Computed values

Compound  Symmetry  Theory  Density of states N(E) averaged over approximately E_F ± 0.2 eV [states/eV per atom]  Fermi velocity averaged over the Fermi surface [10⁵ m/s]
hexagonal U2Zr  P6/mmm, No. 191  DFT-HSE06  0.992  3.345